Calculated properties

As vacancy near the Al2O3/cation-terminated In0.5Ga0.5As(001) interface, 4.9 Å into the In0.5Ga0.5As from interface 1, the upper cation-terminated (001) face of In0.5Ga0.5As against Al2O3, at a site bonded to 2 Ga + 2 In, Fermi level at the VBM of In0.5Ga0.5As, against grey As by HISS (remark: one site in one model; includes a wider rearrangement of the stack; not checked against measurements) → E_f (q = +1) 2.28 eV, E_f (q = -2) 5.77 eV
interstitial C at the Σ3 (112)[1-10] symmetric tilt grain boundary in fluorite CoSi2, 0.96 solute atoms per nm² by RPBE (remark: not checked against measurements) → energy of segregation from the same kind of site in bulk CoSi2 to the most stable site (negative if bound) -0.75 eV
adsorbed TiBr4 reacting with adsorbed Al to give adsorbed TiBr3 plus adsorbed AlBr on the Al-terminated (110) surface of Al3Ti precovered with 17.1 Al per nm², A = 1.4 nm² by RPBE//rev-vdW-DF2 (remark: the surface itself rearranges; the layer rearranges into a higher form than its reference, and a lower one may exist; the path may rise further; only an estimate, as no saddle converged; the top lies below the separated reactants or products) → Ea relative to separately adsorbed reactants -0.18 eV
monoclinic-phase HfO2(-111) with no adsorbates, reaction SiCl3* → SiCl2* + Cl* (further dissociation; following Si2Cl6 → SiCl3* + SiCl3*; the grafted Si is bonded to one O of the surface; SiCl3 = trichlorosilyl), surface supercell of 1.31 nm² by r²SCAN+rVV10 → d_Cl-Hf (new bond, final state) 2.78 angstrom, d_Si-O (new bond, final state) 1.62 angstrom
GaN, Ga-site vacancy complexed with a B atom occupying a Ga lattice site, charge 0, C1 symmetry, atom: the defect's B, with 4 N as neighbours by r2SCAN (remark: the ground state's spin is unsure) → Einstein wavenumber ν̃_E in the stiffest direction with the remaining atoms held fixed 683 cm^-1, second-highest vibrational wavenumber from the single-atom partial Hessian (all other atoms frozen) 624 cm^-1, lowest principal Einstein frequency of the atom with the rest of the lattice held fixed 594 cm^-1
zinc blende AlN with Li on 2.08% of the cation sites and Ti on 4.17% of the cation sites, stress-free, one quasi-random Al45Ti2LiN48 cell by HSE06 on r²SCAN+rVV10 geometries (remark: this method missed its lab check) → calculated energy gap (counting any defect levels) 2.71 eV
amorphous Ta2O5 with 4.7 OH per nm², surface Ta atom (bonded to 6 O; 3.8 Å below the adsorbate-free surface's top heavy atom) beside the adsorbed product of the step O-H* + O-Ta(NtBu)(NEt2)2* → (O)2Ta(NtBu)(NEt2)* + HNEt2 (earlier: Ta(NtBu)(NEt2)3 binds at O-H and loses NEt2 as HNEt2), coverage 0.79 per nm² by r²SCAN+rVV10 (remark: one small patch, and a learned potential made the glass; the surface is metastable, as it has a lower form; the product may have lower forms) → d_min(Ta–O) 1.86 angstrom, longest Ta–O bond length 2.38 angstrom
low-density a-InGaZnO4 (ρ = 4.75 g/cm³), metal with a share of the trapped electrons at an O vacancy (charge 0) by HSE06 ΔSCF on r²SCAN geometries (remark: not checked against measurements; a learned potential made the glass; some sites aren't minima in HSE06; some sites include a lasting rearrangement of the glass) → Ga 2p BE shift vs. the defect-free film's Ga mean (average of 18 Ga sites) -0.48 eV, minimum Ga 2p core-level shift (CLS) across 18 Ga sites, referenced to the mean Ga binding energy in the defect-free film -1.01 eV, Ga 2p chemical shift with respect to the average Ga 2p binding energy in the defect-free film, highest of 18 sites where that atom is gallium -0.07 eV, site-to-site variation (1σ) in the Ga 2p core-level shift across the 18 sites where the atom in question is Ga 0.32 eV, In 3d BE shift vs. the defect-free film's In mean (average of 34 In sites) -0.30 eV, minimum In 3d core-level shift (CLS) across 34 In sites, referenced to the mean In binding energy in the defect-free film -1.17 eV